DFT results

crystal	space group	method	result
Y2AgAl	P4/mmm	r2SCAN meta-GGA	absorption of a small sphere in water (400 to 700 nm) 19 μm²/μm³; absorption of a small sphere in water (700 to 1350 nm) 6.6 μm²/μm³
Hf₄In₂CP	P3̄m1	r2SCAN meta-GGA	interband ε2 (3 eV) 14; interband ε2 (5 eV) 9.0
Ca₂PbO₄ (calcium plumbate)	Pbam	r2SCAN meta-GGA	distance to the next valence band 0.23 eV
Ni14GaP	P4/mmm	r2SCAN meta-GGA	mean Bader basin volume (Ni) 10.4 Å³; mean Bader basin volume (Ga) 10.7 Å³; mean Bader basin volume (P) 13.0 Å³